First-principles data

r2SCAN+U predicts that Cs3Mo2Br9 (space group P-3m1) has a calculated band-gap energy of 2.75 eV.
DD-r2SCANH with spin-orbit coupling predicts that GaAlP2 (space group P63mc) has an E_g^dir − E_g (DD-r2SCANH) of 0.13 eV.
DFT-r2SCAN predicts that Hf2Al4C5 (space group R-3m, rhombohedral) has a modulus of rigidity of 144.3 GPa and a Young's modulus of elasticity of 348 GPa.
When ZnCr2S4 (Fd-3m) is measured, the density is 4.04 g/cm³ (kalininite). DFT-r2SCAN gives spinel ZnCr2S4 (space group Fd-3m) a density of 3.95 g/cm^3, a ΔE vs. competing phases of -46 meV atom⁻¹ and a cohesion energy of 3.97 eV/atom.
DFT-r2SCAN predicts that Co5Ni3B7 (space group Pmm2, orthorhombic) has an enthalpy of formation of -0.24 eV/atom.
DFT-r2SCAN gives chromium tetrafluoride (space group R-3, rhombohedral) a calculated lowest direct bandgap of 0.72 eV.
r2SCAN+rVV10 gives Rb2Pb3O7 (space group P2/m) an enthalpy of formation of -1.21 eV/atom.
DFT-PBE gives C2H4B6O7 (space group C2, monoclinic) a calculated lowest direct bandgap of 4.24 eV.